Task: estimate the r²SCAN result for LiAgMgF4 (lithium silver magnesium fluoride) (space group Imma).
Answer: E_f -2.81 eV/atom

Q: What does r²SCAN+rVV10 give for C15H17N3O2 (space group P-1)?
A: The E_f is -0.14 eV/atom.

Task: estimate the r²SCAN result for ScV2B6 (scandium vanadium boride) (space group P6/mmm).
Answer: E_f -0.82 eV/atom

Q: What does r²SCAN give for Sc3Pd intermetallic (space group Pnma)?
A: The E_f is -0.46 eV/atom.